Simulation summary

Calculations on MgGaAlO4 (Imma) (-1.6% uniaxial strain along [100]) with PBEsol yield an effective mass of electrons of 0.33 m_e.

Calculations on monoclinic HfNbO8V2 (C2/m) (+2.4% (100) biaxial strain, out-of-plane dimension fixed) with PBE yield a mean nearest-neighbour distance of 2.019 Å, a smallest first-neighbour distance of niobium of 2.010 Å and a longest Nb bond length in the first coordination shell of 2.055 Å.

With PET-OMat-S (machine-learned potential), we obtain for cubic AlCuHfZr (F-43m) an E_f of 0.19 eV atom⁻¹.

With PBE, we obtain for orthorhombic FeNiPdPt (Pmmm) (remark: doubtful: it includes the strain energy of another functional's geometry) an E_f of -0.14 eV atom⁻¹.

Experimentally, unstrained SiC (β, sphalerite, F-43m) has a band gap of 2.3 eV (298 K). With PBEsol, we obtain for 3C-silicon carbide (F-43m) (+4.5% equibiaxial strain in (001)) a computed Eg of 0.55 eV.

In experiments on unstrained C (diamond, Fd-3m), the static permittivity is 5.6 (298 K). Calculations on cubic carbon (Fd-3m) (+0.5% equibiaxial strain in (111)) with PBEsol yield a static k value of 5.9.

With PBE, we obtain for monoclinic GeNi3PdSi3 (Pm) (-1.5% equibiaxial strain in (100)) a volume of 13.2 Å3/atom.

When Ge (Fd-3m) is measured, the Poisson's ratio is 0.278 (close to -s12/s11, cube-axis value), the Knoop hardness is 750 kgf/mm² (25 g load, orientation-dependent), the longitudinal speed of sound is 5.41 km/s, the transverse speed of sound is 3.26 km/s and the Debye temperature is 378 K (diamond cubic, calorimetric, from low-temperature heat capacity). Calculations on diamond-cubic Ge (Fd-3m) with PBE yield a ν_VRH of 0.198, a calculated Vickers hardness (empirical relation) of 6.774 GPa, a speed of sound (longitudinal, polycrystalline) of 4.859 km s⁻¹, a vt (polycrystal) of 2.982 km s⁻¹ and an elastic Debye temperature θD of 340.1 K.

Calculations on rhombohedral Ge2Pb3Te5 (R-3m) (+2% equibiaxial strain in (10-10)) with PBEsol yield a lattice parameter a of 4.352 Å, a lattice parameter c of 55.53 Å, a theoretical density of 7.552 g/cm³, a mean nearest-neighbour distance of 3.081 Å, a smallest first-neighbour distance of lead of 3.212 Å and a longest Pb bond length in the first coordination shell of 3.243 Å.

Calculations on monoclinic ordered Sn0.5Si0.5O2 (P2_1) (+0.5% equibiaxial strain in (010)) with rigid-ion Morse (force field) (remark: doubtful: it relaxed to a cell whose proportions differ from the given one's by over 8%) yield an E(ε) − E(0) of 0.101 meV atom⁻¹ and an average in-plane stress (tensile positive) of 0.200 GPa.

With LAK, we obtain for CdSnSe2 (P4mm) (on the lattice of CdSnS2) a density of states N(E) averaged over approximately EF ± 0.2 eV of 0.156 states/eV per atom and an avg. Fermi velocity vF of 3.387 10⁵ m/s.

Calculations on rhombohedral BiLi3S3 (R3c) (P = 15 GPa) with PBEsol yield a volume of 14.6 Å3/atom.

Calculations on monoclinic B3Co4 (C2/c) with PET-OMat-S (machine-learned potential) yield a volume of 8.3 Å3/atom.

Experiment gives unstrained GaInO3 (β-Ga2O3 type, C2/m) a band gap of 3.3 eV (approximate). With HSE06@PBE, we obtain for rhombohedral GaInO3 (R-3) (+2.4% (0001) biaxial strain, out-of-plane dimension fixed) a computed Eg of 2.81 eV.

Calculations on monoclinic Bi2S3Sb2Te3 (Cm) (-2% equibiaxial strain in (010)) with MACE-MPA-0+D3(BJ) (machine-learned potential) yield an E(ε) − E(0) of 4.444 meV atom⁻¹ and an average in-plane stress (tensile positive) of -1.291 GPa.

Calculations on rhombohedral Ga2InO6Sc (R3) (-0.75% equibiaxial strain in (0001)) with PBE (remark: doubtful) yield a direction-averaged hole mass mh (harmonic mean) of 1.937 m_e.